Computed values

compound; symmetry; functional; remark; magnetic moment per atom [Bohr magnetons per atom]
rock-salt CdS; -; hybrid DFT (HSE06); -; 0.0
GdBiFe2O6; R3; DFT (r2SCAN); -; 0.7
triclinic ZrMo8O26; No. 2; DFT (r2SCAN); -; 0.0
orthorhombic BaPbFeNbO6; No. 31; DFT (r2SCAN); -; 0.0
λ-PrBO3; -; hybrid DFT (HSE06); 4f moments left out; 0.0
BePdO3; R-3c; DFT (r2SCAN); -; 0.0
rhombohedral RbTaO3; No. 148; hybrid DFT (HSE06); -; 0.0
tetragonal MgGa2Te4; No. 111; r2SCAN+rVV10; -; 0.0
trigonal LiTb3Ir2; No. 164; DFT (r2SCAN); 4f moments left out; 0.0
orthorhombic Sc3B4O; No. 44; DFT (r2SCAN); -; 0.0
tetragonal Pb6ZrO8; No. 139; DFT (r2SCAN); -; 0.0
orthorhombic SrSe3; No. 29; r2SCAN+rVV10; -; 0.0
cubic Fe3InO6; No. 206; r2SCAN+U; -; 0.0
trigonal CuPd2Ir3O6; No. 164; DFT (r2SCAN); -; 0.0
tetragonal YSbTe4; No. 99; optB86b-vdW; -; 0.0
rhombohedral Ba3AuSn33; No. 160; DFT (r2SCAN); -; 0.0